Computed values

At the ωB97M-V//ωB97X-D3(BJ) level, NH2 elimination from gaseous Hf(NH2)4⁺ yielding Hf(NH2)3⁺ (remark: not checked against measurements) shows a ΔE of dissociation at 0 K of 2.08 eV. According to ωB97M-V//ωB97X-D3(BJ), the gas-phase dissociation Ru(allyl)Br(CO)2⁺ → RuBr(CO)2⁺ + allyl (remark: not checked against measurements) has a ΔE of dissociation at 0 K of 2.83 eV. At the ωB97M-V//ωB97X-D3(BJ) level, the gas-phase dissociation CuCp(SMe2)⁻ (in loosely held pieces) → Cu(SMe2) + Cp⁻ (remark: not checked against measurements) shows a ΔE of dissociation at 0 K of 1.73 eV. At the ωB97M-V//ωB97X-D3(BJ) level, the gas-phase dissociation GaMe(SiMe3)⁺ → Ga(SiMe3) + CH3⁺ (remark: not checked against measurements) shows a ΔE of dissociation at 0 K of 6.12 eV. At the ωB97M-V//ωB97X-D3(BJ) level, the gas-phase dissociation Hf(OH)4⁺ → Hf(OH)3⁺ + OH (remark: not checked against measurements) shows a ΔE of dissociation at 0 K of 1.58 eV. According to ωB97M-V//ωB97X-D3(BJ), the gas-phase dissociation Ru(allyl)Br⁻ → Ru(allyl) + Br⁻ (remark: not checked against measurements) has a ΔE of dissociation at 0 K of 2.06 eV. At the ωB97M-V//ωB97X-D3(BJ) level, the gas-phase reaction Ni(C2H4)⁺ → Ni + C2H4⁺ (remark: not checked against measurements; unsure, as CCSD(T) disagrees) shows a ΔE of dissociation at 0 K of 4.88 eV. At the ωB97M-V//ωB97X-D3(BJ) level, the gas-phase dissociation AcOEt⁻ (in loosely held pieces) → CH3C(O)OCH2 + CH3⁻ (parent molecule: ethyl acetate) (remark: not checked against measurements; a structure keeps a stray imaginary mode; the ion is at best metastable) shows a ΔE of dissociation at 0 K of 3.38 eV. According to ωB97M-V//ωB97X-D3(BJ), anion dissociation (RhHCl⁻ → RhH⁻ + Cl, gas phase) (remark: not checked against measurements) has a ΔE of dissociation at 0 K of 4.64 eV. According to ωB97M-V//ωB97X-D3(BJ), the gas-phase dissociation MoCpMe(CO)⁻ → MoCpMe⁻ + CO (remark: not checked against measurements) has a ΔE of dissociation at 0 K of 2.14 eV. At the ωB97M-V//ωB97X-D3(BJ) level, anion dissociation (RuF3Cl⁻ → RuF2Cl⁻ + F, gas phase) (remark: not checked against measurements) shows a ΔE of dissociation at 0 K of 4.46 eV. According to ωB97M-V//ωB97X-D3(BJ), the gas-phase dissociation GeMe3(OSiMe3)⁺ → GeMe3⁺ + OSiMe3 (remark: not checked against measurements) has a ΔE of dissociation at 0 K of 2.21 eV.